compound & symmetry & system & functional & remark & result \\
\hline
ZnInGaO4 & R3m & W on In's site, ordered model, charge +3, no free-carrier scattering, averaged over directions & PBEsol (partly with r2SCAN force constants) + T-matrix and Boltzmann transport & the same calculation in r2SCAN missed its lab check on dopants that give free carriers; the defect's scattering is probably a little low; the change in the bonds probably reaches beyond the atoms calculated; the real, disordered material conducts heat much less well & defect concentration nd that lowers κL by 10% at 300 K 1.2e+19 cm^-3; defect concentration nd that lowers κL by 50% at 300 K 2.5e+20 cm^-3 \\
amorphous SiO2 of ordinary density, built by bond switching & - & reaction Si-O + H2O → Si-OH + H-O of one molecule with one Si-O bond, at one 1.63 Å bond picked for a low transition state, with the attacked Si bonded to 4 O, and the leaving O to 2 Si at an angle of 130° to the bond & r2SCAN on r2SCAN+rVV10 geometries & barely checked against measurements; the glass is a bond-switching model; probably about 0.2 eV too low, to judge by coupled cluster on molecules & relative TS energy ΔETS (w.r.t. the gas-phase reactant and guest-free glass) 0.53 eV; ΔE‡ relative to the molecule's lowest minimum beside the bond 0.64 eV \\